{"compound": "CeSF", "space_group": "P4/nmm", "system": "neutral F vacancy, 24-atom cell", "method": "PBEsol", "mean outward shift of the defect site's first shell of neighbours [Å]": 0.005, "largest shift of a host atom [Å]": 0.063}